Calculated properties

Ag6BiPS6 (space group R3) | HSE06@PBE | calculated band-gap energy: 1.87 eV
HgMnH6 (space group C2/m) | DFT-HSE06 | calculated band-gap energy: 0.00 eV
TiRh (space group Pmma) | HSEsol | calculated band-gap energy: 0.00 eV; vs experiment: TiRh (phase not stated): band gap 0 eV (a metal, no gap)
MoRuIrO6 (space group P-3m1) | DFT-HSE06 | calculated band-gap energy: 0.00 eV